DFT results

| compound | space group | case | functional | remark | result |
|---|---|---|---|---|---|
| NbCu3Se3Te | R3m, no. 160 | point defect Sb_{Te}, 1/4 substitution | DFT-r2SCAN | - | calculated widest gap near the Fermi level 1.163 eV; calculated gap between filled and empty levels 0.000 eV |
| BiPbSbO6 | P312, no. 149 | - | DFT-PBEsol | doubtful | static dielectric constant 18 |